DFT results

r²SCAN+rVV10 run on Au3 Sb2 Sn2 (space group C2/m) finished: electron occupation of the 5d subshell per gold atom = 9.6, centre of gravity of the occupied Au 5d states with respect to the Fermi energy = -5.27 eV, electron occupation of the 5s subshell per tin atom = 1.7, centre of gravity of the occupied Sn 5s states with respect to the Fermi energy = -7.07 eV, electron occupation of the 5p subshell per tin atom = 2.5, centre of gravity of the occupied Sn 5p states with respect to the Fermi energy = -3.55 eV
r²SCAN run on Al2 Cr1 Cu1 Rh4 (space group P4/mmm) finished: electron occupation of the 3d subshell per chromium atom = 4.8, centre of gravity of the occupied Cr 3d states with respect to the Fermi energy = -2.35 eV, electron occupation of the 4d subshell per rhodium atom = 8.4, centre of gravity of the occupied Rh 4d states with respect to the Fermi energy = -2.88 eV, electron occupation of the 3d subshell per copper atom = 9.7, centre of gravity of the occupied Cu 3d states with respect to the Fermi energy = -2.34 eV
r²SCAN run on La6 Pd5 Rh1 (space group Immm) finished: electron occupation of the 4d subshell per palladium atom = 9.2, centre of gravity of the occupied Pd 4d states with respect to the Fermi energy = -3.30 eV
r²SCAN run on CsCmW₂O₈ (space group C2/c) finished: electron occupation of the 5p subshell per cesium atom = 5.9, normalized first moment of the occupied Cs 5p projected density of states about the VBM = -5.84 eV, Cm 6d PDOS per atom integrated over occupied states = 1.1, centroid of the occupied Cm 6d PDOS (VBM set to zero) = -3.11 eV, Cm 5f PDOS per atom integrated over occupied states = 7.1, centroid of the occupied Cm 5f PDOS (VBM set to zero) = -0.50 eV
r²SCAN run on Hf1 Ru4 Sn3 (space group I4/mmm) finished: electron occupation of the 5p subshell per tin atom = 2.5, centre of gravity of the occupied Sn 5p states with respect to the Fermi energy = -4.86 eV
r²SCAN run on B1 Nb1 Ta1 (space group Cmcm) finished: electron occupation of the 5d subshell per tantalum atom = 3.9, centre of gravity of the occupied Ta 5d states with respect to the Fermi energy = -1.76 eV, electron occupation of the 4d subshell per niobium atom = 4.1, centre of gravity of the occupied Nb 4d states with respect to the Fermi energy = -2.50 eV, electron occupation of the 2p subshell per boron atom = 2.5, centre of gravity of the occupied B 2p states with respect to the Fermi energy = -3.94 eV
r²SCAN run on Ag2 Ca8 Ni1 (space group C2/m) finished: electron occupation of the 3d subshell per nickel atom = 9.3, centre of gravity of the occupied Ni 3d states with respect to the Fermi energy = -1.55 eV, electron occupation of the 4d subshell per silver atom = 9.9, centre of gravity of the occupied Ag 4d states with respect to the Fermi energy = -5.12 eV
r²SCAN+rVV10 run on C18H36F6N4NiO6S4 (space group P-1) finished: electron occupation of the 2p subshell per nitrogen atom = 3.4, normalized first moment of the occupied N 2p projected density of states about the VBM = -5.96 eV, electron occupation of the 1s subshell per hydrogen atom = 0.6, normalized first moment of the occupied H 1s projected density of states about the VBM = -5.77 eV, electron occupation of the 3d subshell per nickel atom = 8.6, normalized first moment of the occupied Ni 3d projected density of states about the VBM = -0.83 eV